Computed values

beta-silicon nitride in P6₃/m, #176, Si-site Cr, charge +1, spin 1/2, about Cs symmetry, nucleus: N with 2 Si at 1.76 Å and 1 Cr at 1.79 Å, 1.79 Å from the atom with the most spin by DD-PBE0 on HSE06 geometries → isotropic ¹⁴N hyperfine coupling a -4.79 MHz, axial ¹⁴N hyperfine coupling b (A∥ = a + 2b) 3.33 MHz, quadrupole coupling eQVzz/h of ¹⁴N -1.75 MHz, net spin on the atom (in its Voronoi cell) 0.032 electrons